Simulation summary

## Cd2Re2O7 (Fd-3m)
optB86b-vdW results
spin moment of Re: 0.00 μB